Within DFT (PBEsol), TiNbLi2 (P4/mmm) (remark: doubtful: the cell and its end members may not have kept one structure) is found to have an energy of mixing ΔE_mix (reference states: NbLi and TiLi, both in space group Pm-3m) of -16.25 meV/atom.